First-principles data

CdHgZn2Te2Se2 (P1) / MACE-MPA-0 (machine-learned potential) / bulk modulus: 42 GPa
Sn₄CGe₃ (No. 156) / DFT-PBEsol / bulk modulus: 59 GPa